Li₄Cu₃Cr₃Sb₂O₁₆ (space group #8)
functional: r2SCAN+U
electronic density of states N(E_F) with SO coupling: 0.10 per eV per atom

VWCrMn (space group F-43m)
functional: r2SCAN meta-GGA
electronic density of states N(E_F) with SO coupling: 0.36 per eV per atom
spin-orbit-corrected cohesive energy E_coh: 4.71 eV per atom

Ba₂AuAl₆Si₄ (space group #166)
functional: r2SCAN meta-GGA
electronic density of states N(E_F) with SO coupling: 0.16 per eV per atom

MnCoIr₂ (space group #119)
functional: r2SCAN meta-GGA
electronic density of states N(E_F) with SO coupling: 1.00 per eV per atom
spin-orbit-corrected cohesive energy E_coh: 5.29 eV per atom

Ag₃Te (space group #221)
functional: r2SCAN meta-GGA
electronic density of states N(E_F) with SO coupling: 0.20 per eV per atom

VW (space group #129)
functional: r2SCAN meta-GGA
electronic density of states N(E_F) with SO coupling: 0.88 per eV per atom
spin-orbit-corrected cohesive energy E_coh: 6.17 eV per atom

Th3Au2Si4 (space group C2/m)
functional: r2SCAN meta-GGA
electronic density of states N(E_F) with SO coupling: 0.27 per eV per atom

MgPt2In (space group P4/mmm)
functional: r2SCAN meta-GGA
electronic density of states N(E_F) with SO coupling: 0.23 per eV per atom

Hf₆ZnGa₂ (space group #189)
functional: r2SCAN meta-GGA
electronic density of states N(E_F) with SO coupling: 0.78 per eV per atom

Ba₃BiO (space group #221)
functional: r2SCAN+rVV10
electronic density of states N(E_F) with SO coupling: 0.54 per eV per atom

BaSn₂ (space group #227)
functional: r2SCAN meta-GGA
electronic density of states N(E_F) with SO coupling: 0.48 per eV per atom

Y2Ir3AuGe4 (space group P-4m2)
functional: r2SCAN meta-GGA
electronic density of states N(E_F) with SO coupling: 0.47 per eV per atom